{"compound": "amorphous 1:4:1 indium-gallium-zinc oxide", "system": "O atom (bonded to 1 In, 2 Ga and 1 Zn; 2.75 Å from the defect) at an O vacancy holding two H (charge +2; as one H on metal and a hydroxyl; the missing O was bonded to 3 Ga and 1 Zn; nearest metals Ga at 1.8 Å, Ga at 2.0 Å, Ga at 2.4 Å, Zn at 2.7 Å and Ga at 3.5 Å)", "method": "r²SCAN", "remark": "not checked against measurements; a learned potential made the glass; without the cell's charged background, about 0.2 eV higher per unit of positive charge; with the core hole its sign may differ", "O 1s binding energy shift without final-state effects, relative to the O average in the defect-free film [eV]": 0.32, "initial-state O 1s core-level shift (CLS) from the same atom's binding energy in the pristine structure [eV]": 0.20}
{"compound": "cubic gallium(III) arsenide", "system": "Mn_Ga, charge 0, spin 2, about C3v symmetry, nucleus: Ga with 4 As at 2.44 to 2.46 Å, 4.01 Å from the atom with the most spin, mean of 3 alike", "method": "HSE", "remark": "the isotropic part lacks core polarization", "isotropic hf interaction constant a of ⁶⁹Ga [MHz]": 21.1, "axial hyperfine coupling constant b of ⁶⁹Ga (with A∥ = a + 2b) [MHz]": 0.62}
{"compound": "(-111) facet of monoclinic HfO2 hydroxylated to 2.3 terminal and 2.3 bridging OH sites per nm²", "system": "band of the Hf-O stretch of OH bonded to Hf (mixed with the torsion of OH bonded to Hf; one mode per cell) at the reacting site before the step O-H* + GaEt3 → O-GaEt2* + C2H6, slab model with a cell area of 1.3 nm²", "method": "r2SCAN+rVV10", "remark": "such values missed their lab check in r2SCAN+rVV10", "harmonic normal-mode frequency [1/cm]": 536}
{"compound": "otherwise clean Ge(001)-2×1", "system": "reaction SnH2* → SnH* + H* (decomposition of an adsorbed fragment; the group's H moves to a surface Ge atom that is two bonds from its site) bridging the two atoms of one dimer (Ge and Ge), 2.56 nm² cell", "method": "r2SCAN+rVV10", "d(H–Ge) at the TS (bond formed) [Å]": 2.03, "TS bond length of the Sn–H bond that is cleaved [Å]": 1.87, "lower bound on the imaginary mode frequency at the first-order saddle point [1/cm]": 87}
{"compound": "transfer of an H atom from adsorbed Mo((CH3)3CN)2(N(CH3)2)2 to the Mo(110) surface, giving Mo((CH3)3CN)2(CH3NCH2)(N(CH3)2)* + H*, with 14.3 Zn atoms per nm² already adsorbed", "system": "periodic surface cell of 1.75 square nanometres", "method": "rev-vdW-DF2", "remark": "this method missed its lab check on clean surfaces' barriers; it binds differently on the clean surface", "change in transition-state energy from the clean surface, with both energies relative to the gas [eV]": 4.61}
{"compound": "pristine β-Si3N4(0001)", "system": "surface N atom (bonded to 2 Si, and to Mg of the adsorbate; 0.2 Å below the adsorbate-free surface's top heavy atom; one of 2 alike) beside adsorbed MgCp2 (with a ligand detached from its metal), θ = 0.67 nm⁻²", "method": "r2SCAN on r2SCAN+rVV10 geometries", "remark": "the surface is metastable, as it has a lower form; partly dissociated, with a bond stretched by over 18%; at best metastable, as a reacted form is lower", "Bader charge on N in the ground state [e]": -2.22, "Bader charge on N in the core-hole state, including the charge of the hole [e]": -1.68}
{"compound": "porous low-k organosilicate glass (SiCOH) with two methyl groups per three Si atoms (simulated as Si27C18O45H54)", "system": "reaction Si-O + CH3OH → Si-OCH3 + H-O of one molecule with one Si-O bond, single typical site, bond length 1.61 Å, target Si coordination: 4 O, leaving O coordination: 2 Si, bond angle at O: 143°, molecule alongside but not yet reacted", "method": "r2SCAN+rVV10", "remark": "the glass is a bond-switching model", "q_Bader(attacked Si) [e]": 3.27, "Bader charge on the leaving O atom [e]": -1.64, "partial charge (Bader) on the molecule's O [e]": -1.19, "net atomic charge of the transferred H from Bader analysis [e]": 0.62}
{"compound": "CoCp2 adsorbed on GaN(0001), with NH2 on three in four of the top Ga atoms and NH3 on the rest", "system": "intact molecule, surface coverage 0.95 nm^-2", "method": "rev-vdW-DF2//r2SCAN+rVV10", "remark": "not checked against measurements; the slab has an unscreened polarization field", "adsorption energy, defined as E(adsorbate/surface) − E(surface) − E(free adsorbate) [eV]": -0.43}
{"compound": "w-aluminum nitride", "system": "Hf_Al–O_N pair, charge +1, spin 1/2, about C1 symmetry, nucleus: N with 4 Al at 1.88 to 1.89 Å, 3.55 Å from the atom with the most spin", "method": "r2SCAN on HSE06 geometries", "remark": "in a test radical the isotropic part was over 25% off the all-electron value", "isotropic ¹⁴N hfcc [MHz]": 31.3, "¹⁴N anisotropic hyperfine constant b (A∥ = a + 2b) [MHz]": 2.55}
{"compound": "2×1-reconstructed Si(100) slab with both atoms of every dimer singly H-terminated", "system": "surface Si atom (bonded to H and 2 Si; 0.1 Å above the adsorbate-free surface's top heavy atom) beside intact adsorbed NH2, θ = 0.85 nm⁻²", "method": "HSE06 ΔSCF on r2SCAN+rVV10 geometries", "remark": "its lab check passed, but had no case like this; at best metastable, as a reacted form is lower; a bond of the surface opens", "EB(Si 2p3/2) (adsorbate-free surface E_vac = 0, calibrated to one experimental line) [eV]": 104.18, "Si 2p3/2 binding energy shift relative to the substrate peak [eV]": 0.27}
{"compound": "Cl/Si0.5Ge0.5(100)-(2×1) with two Cl per dimer, one on each atom", "system": "C atom (in C4H10Ga; bonded to 2 H, C and Ga; one of 2 alike) of reacted GaEt3 (split into C4H10ClGa (with Cl from the slab, on Cl) and C2H5 (on Ge)), θ = 0.82 nm⁻²", "method": "HSE06 ΔSCF on r2SCAN+rVV10 geometries", "remark": "not checked against measurements; one random arrangement of the alloy; other products may be lower", "C 1s binding energy shift referenced to C bonded to 2 H, C and Ga in gaseous triethylgallium [eV]": -0.35}
{"compound": "AlN, layered hexagonal, buckling suppressed by constraint, cation-site dopants Ga (12.5%) and Lu (12.5%)", "system": "no applied stress, one SQS realization with cell contents Al36Ga6Lu6N48", "method": "r2SCAN+rVV10", "remark": "the same calculation in HSE06 missed its lab check", "theoretical E_gap (counting any defect levels) [eV]": 2.96}
{"compound": "amorphous gallium-zinc oxide (5:1 Ga:Zn)", "system": "O atom (bonded to 2 Ga and 1 Zn at 1.84 to 1.92 Å), defect-free, melt-quenched sample 5", "method": "HSE06 on r2SCAN geometries", "remark": "such values missed their lab check; a learned potential made the glass", "oxygen-17 quadrupolar coupling C_Q [MHz]": 4.89}
{"compound": "alpha-Al2O3", "space_group": "R-3c", "system": "Cl on O's site next to Zr on Al's site, charge 0, spin 1, about C1 symmetry, nucleus: O with 3 Al at 1.79 to 1.90 Å and 1 Zr at 2.11 Å, 2.11 Å from the atom with the most spin", "method": "PBEsol on HSE06 geometries", "remark": "the ground state is unsure", "isotropic part of the ¹⁷O hyperfine tensor [MHz]": 1.12, "anisotropic part b of the ¹⁷O hyperfine interaction (A∥ = a_iso + 2b) [MHz]": -3.05, "oxygen-17 quadrupole coupling constant (QCC) [MHz]": 2.06, "N↑ − N↓ in the atom's Voronoi cell [electrons]": 0.090}
{"compound": "anatase titania", "space_group": "I41/amd", "system": "Bi_Ti, charge -1, atom: Bi with 6 O at 2.17 to 2.30 Å, part of the defect", "method": "PBEsol ΔSCF on r2SCAN geometries", "remark": "such values missed their lab check, which had only other elements; the frozen core may make Bi's shifts too large", "Bi 4f core-level shift with respect to Bi_Ti in the +1 charge state [eV]": -0.96}
{"compound": "[Pb(C3H2O4)(OH)(H2O)4]⁻ in aqueous solution", "system": "pentagonal pyramidal, singlet, ligand bound by 1 carboxyl O; ligand, in any protonation state: malonate", "method": "B3LYP-D4/C-PCM with 12 explicit outer waters", "mean coordination bond length ⟨Pb–O(carboxyl)⟩ [Å]": 2.894, "mean lead–oxygen distance for coordinated OH⁻ [Å]": 2.272, "⟨r(Pb–OH2)⟩ [Å]": 2.711, "no. of H-bonds donated to outer H₂O": 5, "number of hydrogen bonds accepted from outer-sphere water molecules": 8}